Computed values

* unpassivated 4H-SiC(11-20), etch step Cl2(g) → 2 Cl (each on 1 Si) (Cl2 breaking its Cl-Cl bond), periodic surface cell, 1.07 nm² in area: r2SCAN+rVV10 (remark: not checked against measurements; a spin crossing wasn't calculated; the path was followed in a higher electronic state; the saddle may be that of another motion) activation barrier (from the adsorbed state) 0.01 eV, transition-state energy (relative to the separated reactants) -0.70 eV, reverse barrier 3.71 eV